DFT results

* Zn6S5Te (space group P3m1, #156): LAK (remark: doubtful: it includes the strain energy of another functional's geometry) formation enthalpy -0.96 eV/atom
* TiReS4 (space group P-6m2): PET-OMat-S (machine-learned potential) (remark: doubtful: it includes the strain energy of another functional's geometry) formation enthalpy -0.71 eV/atom